When chalcopyrite In0.5Ga0.5P in #122 ((001) biaxial strain, ε = +3%) is calculated with PET-OMAD-S (machine-learned potential), the E_strain is 11.59 meV atom⁻¹ and the mean in-plane stress σ∥ (positive = tensile) is 2.666 GPa.
When Si7C in P-43m (+1.6% biaxial strain in the (111) plane) is calculated with PBEsol, the density of states N(E) averaged over approximately EF ± 0.2 eV is 0.065 states/eV per atom, the E_strain is 6.759 meV atom⁻¹ and the mean in-plane stress σ∥ (positive = tensile) is 3.841 GPa.